DFT results

Q: What does LDA give for wurtzite CdSe (P63mc) (uniaxial [11-20] strain of -1.5%) (remark: without LO-TO splitting)?
A: The ω_max(Γ) is 193 cm^-1.